{"compound": "H3PO4-assisted hydrolysis of the Si–N bond in the silicon nitride cluster model Si(OH)3-NHSi(NH2)3 in aqueous solution", "system": "with 3 extra explicit water molecules and 1 M etchant, via an associative route", "method": "ωB97M-V/SMD//B3LYP-D4", "remark": "this method missed its lab check", "relative electronic energy of the pre-reactive complex (separated reactants set to zero) [kJ mol⁻¹]": -99.3, "electronic energy of the first saddle point (Si–O bond formation) measured from the separated reactants [kJ mol⁻¹]": -48.6, "first-intermediate (adduct) electronic energy relative to the free reactants [kJ mol⁻¹]": -54.7, "second-step (H transfer) transition-state electronic energy relative to the reactants at infinite separation [kJ mol⁻¹]": -30.7, "E_elec rel. to isolated reactants (2nd intermediate, adduct) [kJ mol⁻¹]": -30.4, "electronic energy of TS3 (H transfer) relative to the separated reactants [kJ mol⁻¹]": -26.6}